Calculated properties

Compound & System & Method & Remark & Result \\
\hline
gaseous WOI2 & name: diiodooxotungsten & ωB97M-V//ωB97X-D3(BJ) & not checked against measurements & adiabatic ionization energy 8.40 eV; adiabatic EA 2.17 eV \\
gaseous AlHI & name: hydridoiodoaluminium & B2GP-PLYP-D3(BJ)//ωB97X-D3(BJ) & - & adiabatic ionization energy 7.08 eV \\
gaseous SnCl3(NiPr2) & name: trichloro(diisopropylamido)tin & ωB97M-V//ωB97X-D3(BJ) & not checked against measurements; the ion is at best metastable & adiabatic ionization energy 7.96 eV \\
gaseous TiI & name: titanium monoiodide & PBE0-D3(BJ)//ωB97X-D3(BJ) & not checked against measurements & adiabatic ionization energy 6.86 eV; adiabatic EA 1.11 eV \\
gaseous ZnMeI & name: iodo(methyl)zinc & PBE0-D3(BJ)//ωB97X-D3(BJ) & not checked against measurements & adiabatic ionization energy 9.30 eV; adiabatic EA 0.42 eV \\
gaseous TiH(NHMe)2 & name: hydridobis(methylamido)titanium & ωB97M-V//ωB97X-D3(BJ) & not checked against measurements & adiabatic ionization energy 6.62 eV \\
gaseous HfCl(OtBu) & name: (tert-butoxo)chlorohafnium & ωB97M-V//ωB97X-D3(BJ) & not checked against measurements; the spin-orbit correction may lower a closed shell slightly too much & adiabatic ionization energy 6.78 eV \\
gaseous ZrS & name: zirconium monosulfide & ωB97M-V//ωB97X-D3(BJ) & not checked against measurements; a ground state's spin is unsure; spin-contaminated & adiabatic ionization energy 6.82 eV; vertical electron affinity 1.32 eV; adiabatic EA 1.41 eV \\
gaseous BBr2 & name: boron dibromide & CCSD(T)//ωB97X-D3(BJ) & - & adiabatic ionization energy 7.12 eV \\
gaseous FeF(CO) & name: carbonylfluoroiron & r2SCAN-D4//ωB97X-D3(BJ) & not checked against measurements & adiabatic ionization energy 8.50 eV; vertical electron affinity 1.16 eV; adiabatic EA 1.29 eV; E(neutral) − E(anion) at the anion's equilibrium geometry 1.40 eV \\
gaseous CH3CH2NCH2 & - & ωB97M-V//ωB97X-D3(BJ) & not checked against measurements & adiabatic ionization energy 8.84 eV \\
gaseous BHI2 & name: diiodoborane & PBE0-D3(BJ)//ωB97X-D3(BJ) & not checked against measurements & adiabatic ionization potential with rearrangement of the cation 9.30 eV; vertical electron affinity 0.77 eV; adiabatic EA 1.08 eV; E(neutral) − E(anion) at the anion's equilibrium geometry 1.78 eV \\
gaseous CoOCl & name: chlorooxocobalt & r2SCAN-D4//ωB97X-D3(BJ) & not checked against measurements; the double hybrid and the other functionals disagree; a ground state's spin is unsure & adiabatic ionization energy 10.56 eV \\
gaseous Mo(allyl)(CO) & name: (allyl)(carbonyl)molybdenum & CCSD(T)//ωB97X-D3(BJ) & not checked against measurements; a large triples correction; a ground state's spin is unsure & adiabatic ionization energy 6.56 eV \\
gaseous MoS3 & name: molybdenum trisulfide & CCSD(T)//ωB97X-D3(BJ) & not checked against measurements & adiabatic ionization potential with rearrangement of the cation 8.79 eV; vertical electron affinity 3.04 eV; adiabatic EA 3.47 eV; E(neutral) − E(anion) at the anion's equilibrium geometry 3.99 eV \\
gaseous RuClBr2 & name: dibromochlororuthenium & ωB97M-V//ωB97X-D3(BJ) & not checked against measurements; a ground state's spin is unsure & adiabatic ionization energy 9.42 eV \\
gaseous NiI(NH2) & name: amidoiodonickel & B2GP-PLYP-D3(BJ)//ωB97X-D3(BJ) & not checked against measurements; a ground state's spin is unsure & adiabatic ionization potential with rearrangement of the cation 8.60 eV \\
gaseous Rh(CO)2 & name: dicarbonylrhodium & CCSD(T)//ωB97X-D3(BJ) & not checked against measurements; a ground state's spin is unsure & adiabatic ionization energy 7.78 eV \\
gaseous PF2Cl & name: chlorodifluorophosphine & B2GP-PLYP-D3(BJ)//ωB97X-D3(BJ) & not checked against measurements & adiabatic ionization energy 10.56 eV; adiabatic EA 0.63 eV; E(neutral) − E(anion) at the anion's equilibrium geometry 3.38 eV \\
gaseous Ni(MeCp)2 & name: bis(methylcyclopentadienyl)nickel & B2GP-PLYP-D3(BJ)//ωB97X-D3(BJ) & this method's mean absolute error is over its lab check's limit; spin-contaminated & adiabatic ionization energy 6.15 eV \\
gaseous BCl2(PMe3) & name: dichloro(trimethylphosphine)boron & ωB97M-V//ωB97X-D3(BJ) & not checked against measurements & adiabatic ionization energy 5.29 eV \\
gaseous HCO & name: formyl radical & B2GP-PLYP-D3(BJ)//ωB97X-D3(BJ) & - & adiabatic ionization energy 8.18 eV \\
gaseous ScEtCl & name: chloro(ethyl)scandium & ωB97M-V//ωB97X-D3(BJ) & not checked against measurements & adiabatic ionization potential with rearrangement of the cation 6.13 eV \\
gaseous SiH(NHMe2) & name: (dimethylamine)hydridosilicon & ωB97M-V//ωB97X-D3(BJ) & not checked against measurements & adiabatic ionization energy 5.89 eV \\
gaseous CHF2I & name: difluoroiodomethane & r2SCAN-D4//ωB97X-D3(BJ) & - & adiabatic ionization energy 9.75 eV \\
gaseous ZrF2Cl & name: chlorodifluorozirconium & ωB97M-V//ωB97X-D3(BJ) & not checked against measurements & adiabatic ionization energy 7.91 eV; vertical electron affinity 1.08 eV; adiabatic EA 1.15 eV; E(neutral) − E(anion) at the anion's equilibrium geometry 1.21 eV \\
gaseous BiH & name: bismuth monohydride & r2SCAN-D4//ωB97X-D3(BJ) & - & adiabatic ionization energy 8.25 eV \\
gaseous AlMeBr & name: bromo(methyl)aluminium & PBE0-D3(BJ)//ωB97X-D3(BJ) & - & adiabatic ionization energy 6.92 eV \\
gaseous GeF3I & name: trifluoroiodogermane & B2GP-PLYP-D3(BJ)//ωB97X-D3(BJ) & not checked against measurements & adiabatic ionization energy 10.59 eV; adiabatic EA 2.00 eV \\
gaseous P2H4 & name: diphosphane & CCSD(T)//ωB97X-D3(BJ) & not checked against measurements & adiabatic ionization energy 8.81 eV \\
gaseous SiH3F & name: fluorosilane & B2GP-PLYP-D3(BJ)//ωB97X-D3(BJ) & not checked against measurements & adiabatic ionisation potential (AIP) for forming the cation as weakly bound fragments 11.09 eV \\
gaseous Fe(NO)2 & name: dinitrosyliron & CCSD(T)//ωB97X-D3(BJ) & not checked against measurements & adiabatic ionization energy 7.50 eV; vertical electron affinity 1.83 eV \\